{"compound": "zincblende GeSi", "system": "sodium atom occupying a silicon lattice site (Na(Si))", "method": "HSE", "remark": "a further charge may be stable", "maximum stable charge state [e]": 1}
{"compound": "free-standing 2H-MoS2 monolayer with Fe at the Mo site", "method": "HSE", "highest stable charge state [e]": 1, "lowest thermodynamically stable charge state [e]": -1}
{"compound": "B3 AlP", "system": "antimony atom occupying a phosphorus lattice site (Sb(P))", "method": "DD-RSH-CAM", "maximum stable charge state [e]": 1, "lowest stable defect charge state [e]": 0.00}
{"compound": "orthorhombic GeAsSe", "space_group": "Pnna, #52", "system": "iodine atom occupying a selenium lattice site (I(Se))", "method": "r²SCAN+rVV10 with HSE06 band edges", "remark": "a further charge may be stable; this method missed its lab check", "maximum stable charge state [e]": 1, "lowest stable defect charge state [e]": -1}
{"compound": "GaP", "system": "hydrogen at an interstitial site (H(i))", "method": "r²SCAN with HSE06 band edges", "maximum stable charge state [e]": 1, "lowest stable defect charge state [e]": -1}
{"compound": "wurtzite InN", "space_group": "P63mc", "system": "interstitial O", "method": "HSE", "remark": "a charge may not be stable; a lower state may be missing; a further charge may be stable; this method missed its lab check", "maximum stable charge state [e]": 2}
{"compound": "4H-SiC", "system": "germanium atom occupying a carbon lattice site (Ge(C)), at the 2b Wyckoff position with 4 Si nearest neighbours, average distance 1.88 Å", "method": "DD-RSH-CAM", "remark": "a charge may not be stable", "maximum stable charge state [e]": 2}
{"compound": "cubic BN", "system": "zirconium atom occupying a boron lattice site (Zr(B))", "method": "r²SCAN with HSE06 band edges", "remark": "this method missed its lab check", "maximum stable charge state [e]": 1, "lowest stable defect charge state [e]": 0.00}
{"compound": "Si2ON2", "space_group": "Cmc21", "system": "interstitial As", "method": "r²SCAN with HSE06 band edges", "remark": "a lower state may be missing; a further charge may be stable", "maximum stable charge state [e]": 3, "lowest stable defect charge state [e]": -3}
{"compound": "ZrO2", "space_group": "Pca21", "system": "P on Zr's site", "method": "r²SCAN with HSE06 band edges", "remark": "this method missed its lab check", "maximum stable charge state [e]": 1, "lowest stable defect charge state [e]": -1}
{"compound": "rhombohedral BaTiO3", "system": "carbon atom occupying a titanium lattice site (C(Ti))", "method": "r²SCAN with HSE06 band edges", "remark": "the carriers may be the host's own; a charge may not be stable; a further charge may be stable", "maximum stable charge state [e]": 4}
{"compound": "rutile (TiO2)", "system": "hydrogen at an interstitial site (H(i))", "method": "HSE", "remark": "a further charge may be stable; not checked against measurements", "maximum stable charge state [e]": 1, "lowest stable defect charge state [e]": 0.00}